1. MoO2(C7H4O3)(OH)(H2O)⁻ (aq), distorted octahedral, singlet, ligand bound by 1 carboxyl O and 1 phenolic O; ligand, in any protonation state: salicylate: B3LYP-D4/C-PCM with no outer waters bond length from Mo to the ligand's phenolic O 2.037 Å, bond length from Mo to the ligand's carboxyl O 2.037 Å, shortest bond length from Mo to oxo 1.709 Å, longest bond length from Mo to oxo 1.719 Å, bond length from Mo to hydroxide 1.928 Å, bond length from Mo to water 2.534 Å